DFT results

## Sc2TaNbO8 [Cm]
revPBE results
theoretical band gap: 3.3 eV